{"compound": "substrate-free HfO2 film with a thickness of 6 cation layers, cut parallel to the (010) plane of the polar Pca21 crystal", "system": "polar axis c, 2×1 cell, bare, doped with 1 La for Hf and 1 interstitial H per 53 Å² cell, dopants in the middle layers", "method": "r2SCAN on r2SCAN+rVV10 geometries", "remark": "not checked against measurements; its sign can depend on which middle layer the dopants took", "change on doping in the vacuum-level step (face with the higher vacuum level before doping minus face with the lower vacuum level before doping) [eV]": -0.71}
{"compound": "a free-standing (101) film of 6 cation layers cut from tetragonal (P42/nmc) ZrO2", "system": "indexed on a 3.6 × 3.6 × 5.2 Å cell, with 2 H2O taken up on each face, doped with 2 Al for Zr and 1 O vacancy per 45 Å² cell, dopants in the second cation layer", "method": "r2SCAN on r2SCAN+rVV10 geometries", "remark": "not checked against measurements; includes a lasting rearrangement of the host; sensitive to the arrangement of H", "change on doping in the vacuum-level step (face near the dopants minus far face) [eV]": -0.97}